Simulation summary

We ran DFT-LDA on ScAl3N4 [Amm2] (remark: doubtful: the cell and its end members may not have kept one structure) and found that its ΔE_mix vs. P42/mnm AlN and P42/mnm ScN is 70.25 meV atom⁻¹.
When orthorhombic Sc3AlN4 [Amm2, orthorhombic] is calculated with DFT (PBEsol) (remark: doubtful: the cell and its end members may not have kept one structure), the ΔE_mix vs. P42/mnm AlN and P42/mnm ScN is 63.26 meV atom⁻¹.